At the r²SCAN level, LaMn6Sn4Ge2 [P6/mmm] (remark: doubtful) shows a bulk elastic modulus of 56 GPa.

At the PET-OMat-S (machine-learned potential) level, Lu3ScGe4 [Cm] shows a bulk elastic modulus of 83 GPa.

At the rVV10 level, monoclinic Mo3SeS3Te2 [Cm] shows a bulk elastic modulus of 51 GPa.

According to PET-OMAD-S (machine-learned potential), monoclinic Sc6Sb5Se [C2/m] has a bulk elastic modulus of 69 GPa.

At the MACE-MPA-0 (machine-learned potential) level, monoclinic VFe2Pd2Pt4 [Cm] shows a bulk elastic modulus of 209 GPa.

At the PET-OMAD-S+D3(BJ) (machine-learned potential) level, rhombohedral ScSbSe3 [R3m] shows a bulk elastic modulus of 43 GPa.

At the r²SCAN level, Fe3CoB4 [Cm] (remark: doubtful: it relaxed to a cell whose proportions differ from the given one's by over 8%) shows a bulk elastic modulus of 265 GPa.

At the PBEsol level, orthorhombic Y3Zn [Cmmm] shows a bulk elastic modulus of 49 GPa.